Computed values

crystal  system  method  remark  distance between Er and its nearest neighbor O in the +3 charge state [angstrom]  Er off-site displacement, q = +3 [angstrom]  distance between Er and its nearest neighbor O in the +2 charge state [angstrom]  Er off-site displacement, q = +2 [angstrom]  distance between Er and its nearest neighbor O in the 0 charge state [angstrom]  Er off-site displacement, q = 0 [angstrom]
zircon (ZrSiO4)  Er(Si)  r2SCAN  this charge state isn't settled  2.00  1.58  2.02  1.39  2.00  0.57